Relaxed structures from a DFT study of C on N's site at the threading edge (a-type) dislocation in AlN (P63mc)

They can include metastable forms and reference structures, such as a clean host or a free molecule. Learned potentials proposed many of the starting structures, and made any amorphous part.

The defect in the dipole's cell (Al340CN339, net moment 1 μB), relaxed in r2SCAN:
680
Lattice="26.4386 0 -0.0002 1.6211 26.9622 -0.0001 0 0 9.9566" pbc="T T T"
Al 23.9 18.941 0.036
Al 27.393 21.965 0.038
Al 26.449 19.128 0.067
N 11.909 8.889 1.842
N 9.059 9.11 1.822
N 25.214 16.198 1.843
N 22.096 0.14 1.895
N 25.352 0.165 1.895
N 2.236 0.317 1.894
N 18.82 0.255 1.895
N 15.514 0.444 1.895
N 5.567 0.486 1.893
N 12.2 0.638 1.898
N 8.9 0.703 1.902
N 20.512 2.842 1.893
N 23.722 2.806 1.892
N 0.511 2.855 1.895
N 3.795 2.995 1.897
N 17.269 2.969 1.894
N 7.135 3.204 1.89
N 13.975 3.155 1.897
N 10.605 3.382 1.907
N 22.15 5.493 1.889
N 25.296 5.49 1.89
N 2.014 5.572 1.891
N 19 5.573 1.891
N 5.183 5.74 1.881
N 15.824 5.727 1.895
N 12.604 5.96 1.901
N 9.442 6.447 1.889
N 20.692 8.237 1.883
N 23.733 8.179 1.883
N 26.781 8.22 1.884
N 3.367 8.357 1.885
N 17.684 8.38 1.883
N 6.334 8.55 1.879
N 14.734 8.581 1.876
N 22.251 10.911 1.877
N 25.235 10.892 1.878
N 1.768 11.007 1.879
N 19.298 11.06 1.88
N 4.694 11.23 1.881
N 16.374 11.259 1.878
N 13.483 11.497 1.867
N 7.538 11.582 1.862
N 10.56 11.681 1.853
N 23.747 13.569 1.87
N 26.7 13.636 1.872
N 20.824 13.728 1.877
N 3.159 13.903 1.882
N 17.915 13.946 1.88
N 6.054 14.175 1.874
N 15 14.152 1.875
N 9.042 14.313 1.869
N 12.054 14.309 1.869
N 22.336 16.362 1.87
N 1.625 16.561 1.884
N 19.455 16.626 1.881
N 4.546 16.805 1.879
N 16.527 16.821 1.879
N 7.527 16.959 1.876
N 10.548 17.012 1.876
N 13.562 16.964 1.876
N 23.855 18.962 1.876
N 26.426 19.18 1.934
N 21.084 19.282 1.874
N 2.93 19.419 1.874
N 18.145 19.474 1.879
N 5.943 19.587 1.881
N 15.137 19.613 1.881
N 9.007 19.677 1.881
N 12.081 19.685 1.881
N 23.437 21.76 1.907
N 27.391 21.946 1.86
N 20.114 22.014 1.891
N 4.147 22.128 1.887
N 16.892 22.2 1.889
N 7.355 22.282 1.888
N 10.537 22.347 1.888
N 13.708 22.32 1.889
N 25.347 24.4 1.899
N 22.004 24.5 1.897
N 2.293 24.62 1.894
N 18.677 24.711 1.894
N 5.615 24.793 1.892
N 15.395 24.897 1.893
N 8.907 24.957 1.894
N 12.146 24.998 1.894
Al 24.877 20.476 2.429
Al 2.567 21.183 2.438
Al 27.097 23.661 2.444
Al 22.11 1.951 2.472
Al 25.34 1.971 2.473
Al 2.179 2.105 2.476
Al 18.865 2.057 2.473
Al 15.582 2.24 2.474
Al 5.484 2.257 2.482
Al 12.252 2.449 2.473
Al 8.903 2.53 2.477
Al 20.556 4.643 2.476
Al 23.722 4.605 2.477
Al 0.454 4.652 2.479
Al 3.63 4.78 2.485
Al 17.372 4.765 2.476
Al 14.147 4.949 2.474
Al 10.819 5.21 2.47
Al 22.195 7.287 2.48
Al 25.269 7.285 2.481
Al 1.897 7.367 2.484
Al 19.14 7.37 2.481
Al 4.929 7.525 2.492
Al 16.125 7.52 2.481
Al 13.178 7.724 2.478
Al 7.939 7.806 2.492
Al 10.41 8.058 2.455
Al 20.733 10.027 2.481
Al 23.738 9.966 2.481
Al 26.753 10.008 2.482
Al 3.298 10.15 2.483
Al 17.771 10.179 2.48
Al 6.242 10.376 2.474
Al 14.844 10.379 2.475
Al 11.962 10.644 2.471
Al 9.076 10.794 2.47
Al 22.248 12.686 2.482
Al 25.241 12.665 2.481
Al 1.779 12.789 2.482
Al 19.308 12.852 2.48
Al 4.692 13.036 2.477
Al 16.393 13.059 2.477
Al 7.579 13.335 2.479
Al 13.482 13.275 2.476
Al 10.55 13.424 2.477
Al 23.739 15.32 2.483
Al 26.729 15.397 2.482
Al 20.824 15.508 2.482
Al 3.162 15.705 2.48
Al 17.93 15.745 2.478
Al 15.004 15.94 2.477
Al 6.075 15.952 2.48
Al 9.05 16.082 2.478
Al 12.044 16.078 2.478
Al 25.219 17.899 2.487
Al 22.382 18.123 2.486
Al 1.538 18.367 2.488
Al 19.55 18.422 2.478
Al 4.48 18.591 2.477
Al 16.599 18.613 2.476
Al 7.497 18.74 2.476
Al 13.591 18.746 2.476
Al 10.546 18.792 2.476
Al 21.648 21.011 2.464
Al 18.436 21.247 2.467
Al 5.79 21.366 2.466
Al 15.265 21.397 2.471
Al 8.962 21.461 2.472
Al 12.114 21.47 2.472
Al 23.644 23.573 2.461
Al 20.28 23.797 2.467
Al 3.998 23.906 2.462
Al 16.991 23.988 2.47
Al 7.296 24.07 2.469
Al 10.534 24.138 2.472
Al 13.748 24.112 2.471
Al 25.347 26.233 2.466
Al 22.055 26.311 2.469
Al 2.228 26.402 2.466
Al 18.745 26.504 2.471
Al 5.555 26.576 2.472
Al 15.44 26.695 2.471
Al 8.894 26.756 2.472
Al 12.16 26.804 2.471
Al 6.662 4.849 2.578
N 10.46 8.025 4.317
N 11.966 10.627 4.345
N 9.086 10.773 4.324
N 25.223 17.851 4.335
N 22.11 1.968 4.382
N 25.343 1.993 4.382
N 2.182 2.136 4.382
N 18.864 2.076 4.382
N 5.497 2.301 4.387
N 15.583 2.263 4.384
N 12.251 2.475 4.391
N 8.898 2.562 4.397
N 23.723 4.614 4.378
N 0.454 4.665 4.379
N 20.559 4.651 4.378
N 3.639 4.801 4.379
N 17.379 4.774 4.379
N 6.792 4.965 4.355
N 14.16 4.958 4.382
N 10.836 5.214 4.39
N 22.197 7.284 4.373
N 25.269 7.283 4.373
N 1.895 7.362 4.373
N 19.147 7.362 4.371
N 4.916 7.512 4.369
N 16.145 7.503 4.368
N 7.908 7.721 4.367
N 13.215 7.695 4.359
N 20.728 10.013 4.369
N 23.738 9.956 4.369
N 26.759 9.997 4.37
N 3.308 10.132 4.369
N 17.767 10.159 4.369
N 6.25 10.346 4.371
N 14.841 10.356 4.365
N 25.246 12.65 4.366
N 22.239 12.668 4.365
N 1.798 12.767 4.367
N 19.296 12.832 4.368
N 4.71 13.013 4.371
N 16.381 13.036 4.368
N 7.596 13.315 4.355
N 13.473 13.257 4.36
N 10.549 13.408 4.35
N 23.734 15.295 4.356
N 26.747 15.368 4.36
N 20.818 15.49 4.365
N 3.175 15.683 4.371
N 17.922 15.723 4.369
N 6.088 15.936 4.365
N 14.996 15.923 4.367
N 9.054 16.072 4.362
N 12.04 16.067 4.362
N 22.395 18.103 4.352
N 1.548 18.341 4.369
N 19.561 18.402 4.369
N 4.482 18.581 4.371
N 16.603 18.601 4.372
N 7.498 18.736 4.37
N 13.591 18.74 4.37
N 10.546 18.789 4.37
N 24.882 20.547 4.383
N 21.673 21.02 4.391
N 2.6 21.185 4.364
N 18.45 21.252 4.384
N 5.792 21.376 4.378
N 15.27 21.403 4.38
N 8.962 21.471 4.377
N 12.116 21.477 4.377
N 23.648 23.597 4.384
N 27.098 23.73 4.369
N 20.285 23.819 4.384
N 4 23.937 4.382
N 16.992 24.007 4.383
N 7.298 24.094 4.382
N 13.748 24.129 4.382
N 10.535 24.156 4.381
N 22.054 26.334 4.384
N 25.349 26.257 4.386
N 2.232 26.443 4.379
N 18.744 26.53 4.383
N 5.56 26.612 4.383
N 15.437 26.72 4.386
N 8.897 26.786 4.387
N 12.158 26.827 4.387
Al 7.134 3.265 4.95
Al 5.209 5.744 4.945
Al 12.63 5.967 4.944
Al 9.482 6.519 4.93
Al 9.079 9.061 4.94
Al 23.457 21.774 4.943
Al 22.095 0.162 4.958
Al 25.355 0.193 4.959
Al 18.817 0.279 4.959
Al 2.24 0.352 4.962
Al 5.569 0.523 4.96
Al 15.513 0.471 4.961
Al 8.903 0.725 4.959
Al 12.2 0.662 4.96
Al 23.722 2.822 4.961
Al 0.512 2.877 4.96
Al 20.512 2.858 4.96
Al 3.795 3.022 4.956
Al 17.271 2.987 4.959
Al 13.98 3.177 4.958
Al 10.612 3.405 4.956
Al 22.152 5.498 4.963
Al 25.296 5.498 4.963
Al 2.013 5.581 4.961
Al 19.006 5.578 4.96
Al 15.837 5.731 4.955
Al 20.692 8.229 4.967
Al 23.733 8.176 4.968
Al 26.782 8.216 4.968
Al 3.369 8.349 4.97
Al 17.688 8.367 4.966
Al 6.348 8.523 4.962
Al 14.744 8.559 4.964
Al 11.919 8.866 4.953
Al 22.246 10.898 4.971
Al 25.239 10.88 4.972
Al 1.781 10.992 4.972
Al 19.289 11.042 4.968
Al 4.71 11.209 4.967
Al 16.365 11.237 4.966
Al 13.474 11.477 4.962
Al 7.564 11.551 4.963
Al 10.557 11.656 4.96
Al 23.744 13.55 4.975
Al 26.716 13.615 4.975
Al 20.814 13.709 4.97
Al 3.177 13.882 4.968
Al 17.902 13.923 4.967
Al 14.987 14.131 4.966
Al 6.076 14.153 4.968
Al 9.049 14.298 4.964
Al 12.045 14.291 4.964
Al 25.221 16.17 4.983
Al 22.339 16.344 4.975
Al 1.633 16.535 4.973
Al 19.451 16.603 4.969
Al 4.557 16.787 4.971
Al 16.521 16.802 4.969
Al 7.534 16.948 4.968
Al 10.548 17.003 4.966
Al 13.556 16.95 4.968
Al 23.901 18.941 4.959
Al 26.396 19.107 4.959
Al 21.116 19.257 4.977
Al 2.918 19.406 4.982
Al 18.162 19.459 4.971
Al 5.939 19.582 4.97
Al 15.142 19.606 4.969
Al 9.006 19.676 4.968
Al 12.083 19.683 4.967
Al 20.126 22.027 4.965
Al 27.537 22.069 5.045
Al 4.16 22.151 4.968
Al 16.897 22.21 4.965
Al 7.356 22.296 4.965
Al 13.71 22.328 4.965
Al 10.538 22.357 4.965
Al 25.348 24.432 4.957
Al 22.005 24.525 4.959
Al 2.307 24.669 4.965
Al 18.678 24.735 4.962
Al 5.618 24.824 4.963
Al 15.395 24.916 4.962
Al 8.911 24.978 4.962
Al 12.147 25.015 4.962
N 11.909 8.889 6.82
N 9.059 9.11 6.8
N 13.483 11.497 6.845
N 7.538 11.582 6.841
N 10.56 11.681 6.831
N 23.748 13.575 6.85
N 9.042 14.313 6.848
N 12.054 14.309 6.847
N 25.214 16.216 6.839
N 23.864 19.009 6.826
N 26.437 19.202 6.813
N 27.395 21.952 6.832
N 22.096 0.141 6.873
N 25.353 0.165 6.874
N 2.236 0.318 6.873
N 18.82 0.256 6.874
N 15.514 0.444 6.873
N 5.567 0.486 6.872
N 12.2 0.638 6.877
N 8.9 0.703 6.88
N 20.512 2.843 6.871
N 23.722 2.806 6.87
N 0.511 2.855 6.873
N 3.795 2.995 6.875
N 17.269 2.969 6.873
N 7.135 3.204 6.868
N 13.975 3.156 6.876
N 10.605 3.382 6.886
N 22.15 5.493 6.868
N 25.297 5.491 6.868
N 2.014 5.573 6.87
N 19 5.574 6.87
N 5.183 5.741 6.86
N 15.824 5.727 6.873
N 12.604 5.96 6.88
N 9.442 6.447 6.867
N 20.692 8.238 6.862
N 23.733 8.18 6.862
N 26.781 8.221 6.863
N 3.367 8.357 6.863
N 17.685 8.38 6.861
N 6.334 8.55 6.857
N 14.734 8.581 6.854
N 22.251 10.913 6.857
N 25.235 10.894 6.857
N 1.768 11.009 6.858
N 19.298 11.061 6.858
N 4.694 11.231 6.859
N 16.374 11.259 6.856
N 26.699 13.642 6.852
N 20.826 13.732 6.856
N 3.158 13.906 6.86
N 17.916 13.947 6.858
N 6.054 14.176 6.852
N 15.001 14.152 6.854
N 22.341 16.375 6.851
N 1.624 16.569 6.862
N 19.456 16.627 6.858
N 4.546 16.806 6.856
N 16.528 16.821 6.857
N 7.527 16.96 6.855
N 10.548 17.012 6.854
N 13.562 16.964 6.855
N 21.088 19.285 6.857
N 2.934 19.424 6.857
N 18.148 19.473 6.858
N 5.944 19.587 6.858
N 15.138 19.613 6.859
N 9.007 19.677 6.859
N 12.082 19.685 6.86
N 23.449 21.776 6.85
N 20.119 22.015 6.871
N 4.147 22.129 6.865
N 16.893 22.2 6.868
N 7.355 22.282 6.867
N 10.538 22.347 6.867
N 13.708 22.32 6.867
N 25.349 24.402 6.877
N 22.005 24.502 6.877
N 2.293 24.622 6.872
N 18.678 24.711 6.872
N 5.615 24.794 6.87
N 15.396 24.897 6.872
N 8.907 24.957 6.872
N 12.146 24.998 6.873
Al 24.954 20.542 7.316
Al 10.819 5.21 7.448
Al 10.41 8.058 7.433
Al 11.962 10.644 7.45
Al 9.076 10.794 7.448
Al 25.225 17.947 7.432
Al 21.672 21.018 7.42
Al 2.57 21.182 7.435
Al 18.441 21.247 7.443
Al 5.79 21.366 7.448
Al 15.266 21.397 7.449
Al 23.643 23.569 7.432
Al 27.091 23.666 7.437
Al 20.282 23.798 7.444
Al 3.998 23.907 7.444
Al 16.991 23.987 7.448
Al 7.296 24.07 7.448
Al 13.749 24.112 7.449
Al 25.347 26.234 7.445
Al 22.055 26.312 7.445
Al 18.745 26.504 7.449
Al 15.44 26.695 7.449
Al 12.16 26.804 7.449
Al 22.11 1.951 7.451
Al 25.34 1.971 7.452
Al 2.178 2.105 7.455
Al 18.865 2.058 7.451
Al 15.582 2.24 7.452
Al 5.484 2.257 7.461
Al 12.252 2.449 7.452
Al 8.903 2.53 7.455
Al 20.556 4.643 7.455
Al 23.722 4.605 7.455
Al 0.454 4.653 7.457
Al 3.63 4.78 7.463
Al 17.372 4.766 7.455
Al 14.147 4.949 7.453
Al 22.195 7.288 7.459
Al 25.269 7.285 7.459
Al 1.897 7.368 7.463
Al 19.141 7.371 7.459
Al 4.929 7.525 7.47
Al 16.125 7.52 7.459
Al 13.178 7.724 7.457
Al 7.939 7.807 7.47
Al 20.734 10.028 7.46
Al 23.738 9.967 7.46
Al 26.753 10.009 7.461
Al 3.298 10.151 7.462
Al 17.772 10.179 7.458
Al 6.241 10.376 7.452
Al 14.845 10.379 7.454
Al 22.249 12.69 7.46
Al 25.241 12.668 7.46
Al 1.778 12.792 7.46
Al 19.31 12.854 7.458
Al 4.691 13.037 7.455
Al 16.394 13.059 7.455
Al 7.579 13.335 7.458
Al 13.482 13.275 7.454
Al 10.55 13.424 7.455
Al 23.741 15.33 7.462
Al 26.728 15.406 7.461
Al 20.828 15.515 7.458
Al 3.16 15.708 7.457
Al 17.931 15.746 7.456
Al 15.004 15.94 7.455
Al 6.075 15.952 7.458
Al 9.05 16.082 7.457
Al 12.045 16.078 7.456
Al 22.407 18.144 7.456
Al 1.526 18.384 7.45
Al 19.556 18.423 7.456
Al 4.481 18.59 7.456
Al 16.601 18.613 7.454
Al 7.497 18.74 7.455
Al 13.591 18.746 7.454
Al 10.546 18.792 7.454
Al 8.962 21.461 7.45
Al 12.115 21.47 7.451
Al 10.534 24.138 7.45
Al 2.227 26.402 7.451
Al 5.555 26.576 7.452
Al 8.894 26.756 7.45
Al 6.662 4.849 7.557
N 6.791 4.964 9.334
N 19.148 7.362 9.349
N 4.915 7.511 9.347
N 16.145 7.503 9.346
N 7.908 7.721 9.345
N 13.215 7.695 9.338
N 10.46 8.025 9.295
N 20.73 10.015 9.347
N 23.739 9.958 9.347
N 26.758 9.998 9.348
N 3.306 10.134 9.347
N 17.767 10.16 9.347
N 6.25 10.345 9.349
N 14.842 10.356 9.343
N 11.966 10.627 9.323
N 9.086 10.772 9.302
N 22.242 12.675 9.343
N 25.246 12.655 9.343
N 1.795 12.773 9.345
N 19.298 12.833 9.346
N 4.71 13.012 9.349
N 16.381 13.036 9.346
N 7.596 13.315 9.334
N 13.473 13.257 9.338
N 10.549 13.408 9.328
N 23.74 15.312 9.334
N 26.744 15.384 9.338
N 20.82 15.493 9.342
N 3.178 15.68 9.349
N 17.923 15.723 9.347
N 6.089 15.935 9.344
N 14.996 15.923 9.345
N 9.055 16.072 9.34
N 12.04 16.067 9.34
N 25.241 17.919 9.3
N 22.412 18.115 9.331
N 1.552 18.336 9.347
N 19.564 18.401 9.347
N 4.487 18.578 9.348
N 7.499 18.736 9.348
N 13.591 18.74 9.349
N 10.546 18.789 9.348
N 22.11 1.967 9.361
N 25.343 1.989 9.361
N 2.18 2.131 9.361
N 18.865 2.077 9.36
N 5.496 2.3 9.365
N 15.583 2.263 9.362
N 12.251 2.475 9.37
N 8.898 2.562 9.376
N 23.723 4.613 9.356
N 0.454 4.664 9.357
N 20.559 4.651 9.357
N 3.638 4.799 9.358
N 17.379 4.774 9.357
N 14.16 4.958 9.36
N 10.836 5.213 9.368
N 22.198 7.285 9.351
N 25.269 7.284 9.351
N 1.894 7.362 9.352
N 16.604 18.601 9.35
C 25.134 20.634 9.369
N 21.673 21.023 9.364
N 2.576 21.181 9.352
N 18.449 21.251 9.361
N 5.784 21.376 9.358
N 15.27 21.403 9.358
N 8.96 21.471 9.356
N 12.115 21.477 9.356
N 23.639 23.587 9.367
N 27.078 23.701 9.354
N 20.282 23.82 9.362
N 3.996 23.932 9.36
N 16.992 24.007 9.361
N 7.296 24.093 9.361
N 13.748 24.129 9.36
N 10.535 24.156 9.359
N 22.054 26.335 9.362
N 25.347 26.252 9.365
N 2.226 26.425 9.362
N 18.744 26.53 9.362
N 5.558 26.608 9.362
N 15.437 26.72 9.364
N 8.896 26.785 9.366
N 12.158 26.827 9.365
Al 22.096 0.162 9.937
Al 25.354 0.187 9.937
Al 2.235 0.343 9.939
Al 18.816 0.28 9.938
Al 5.567 0.521 9.938
Al 15.512 0.471 9.939
Al 8.903 0.724 9.937
Al 12.199 0.662 9.938
Al 23.723 2.821 9.939
Al 0.511 2.875 9.939
Al 20.512 2.858 9.938
Al 3.794 3.019 9.934
Al 17.271 2.988 9.937
Al 13.98 3.177 9.936
Al 7.133 3.264 9.928
Al 10.612 3.405 9.934
Al 22.152 5.499 9.941
Al 25.296 5.498 9.942
Al 2.013 5.58 9.939
Al 19.006 5.578 9.938
Al 5.208 5.743 9.923
Al 15.837 5.731 9.933
Al 12.63 5.967 9.923
Al 9.482 6.519 9.908
Al 20.693 8.23 9.945
Al 23.734 8.177 9.946
Al 26.782 8.217 9.947
Al 3.368 8.35 9.948
Al 17.689 8.367 9.944
Al 6.348 8.523 9.941
Al 14.744 8.56 9.942
Al 11.919 8.866 9.931
Al 9.078 9.061 9.918
Al 22.247 10.901 9.949
Al 1.78 10.995 9.95
Al 19.29 11.043 9.946
Al 4.71 11.208 9.945
Al 16.365 11.237 9.944
Al 13.474 11.477 9.941
Al 7.564 11.55 9.942
Al 10.557 11.656 9.938
Al 20.815 13.711 9.948
Al 3.178 13.88 9.947
Al 17.902 13.923 9.945
Al 14.988 14.131 9.944
Al 6.076 14.152 9.946
Al 9.049 14.298 9.942
Al 12.045 14.291 9.943
Al 25.223 16.202 9.948
Al 1.641 16.536 9.949
Al 19.45 16.603 9.948
Al 4.559 16.786 9.949
Al 16.521 16.802 9.947
Al 7.534 16.948 9.946
Al 10.548 17.003 9.945
Al 13.556 16.95 9.946
Al 18.163 19.458 9.949
Al 5.94 19.583 9.949
Al 15.142 19.606 9.947
Al 9.006 19.676 9.946
Al 12.083 19.683 9.946
Al 20.119 22.029 9.941
Al 4.136 22.146 9.946
Al 16.896 22.21 9.943
Al 7.351 22.295 9.943
Al 13.71 22.328 9.943
Al 10.537 22.357 9.943
Al 25.346 24.424 9.936
Al 21.996 24.53 9.938
Al 2.29 24.635 9.944
Al 18.676 24.736 9.94
Al 5.614 24.819 9.941
Al 15.394 24.916 9.941
Al 8.909 24.977 9.941
Al 12.146 25.015 9.94
Al 25.239 10.884 9.95
Al 23.747 13.56 9.953
Al 26.713 13.624 9.953
Al 22.337 16.349 9.952
Al 21.116 19.257 9.95
Al 2.923 19.404 9.953
Al 23.399 21.781 9.951
